First-principles data

* SrPb3S4 (space group R-3m), +1% uniaxial strain along [1-100], other dimensions held: HSE06 theoretical minimum direct band gap 1.477 eV, energy relative to the unstrained structure 0.789 meV/atom, uniaxial normal stress (compression negative) 0.932 GPa
* Li3 Se2 Ta1 Te2 (space group Cmm2, no. 35), +1.5% uniaxial strain along [010]: r2SCAN volume 33.7 A^3/atom